First-principles data

| compound | space group | case | theory | result |
|---|---|---|---|---|
| Cu2VO4 | I41/amd | bands: r2scan, kelvin: 600 | r2SCAN+DMFT on the frontier bands at 600 K, paramagnetic | Eg from paramagnetic frontier-band DMFT 0.0 eV |
| Pb7As6O21Cl2 | P63/m | - | hybrid DFT (HSE06) | calculated electronic band gap 3.96 eV |
| KSnP | P-3m1, #164 | - | r2SCAN+rVV10 | density ρ 3.59 g/cm^3; energy relative to competing phases 25 meV/atom; cohesive energy per atom 3.09 eV/atom |
| alpha-BaZr(PO4)2 | C2/m | - | hybrid DFT (HSE06) | net magnetic moment μ 0.00 Bohr magnetons per atom |
| ScAlSi | Cmcm, #63 | - | DFT (PBE) | volume 17.4 A^3/atom |
| Li4TeO5 | P-1, #2 | - | DFT (PBE) | formation energy -1.74 eV/atom |
| CsPb2BrF4 | P4/mmm, #123 | - | r2SCAN+rVV10 | density ρ 6.63 g/cm^3; energy relative to competing phases 43 meV/atom; cohesive energy per atom 3.92 eV/atom |
| monoclinic calcium ferrate(IV) | - | - | hybrid DFT (HSE06) | formation energy -2.06 eV/atom |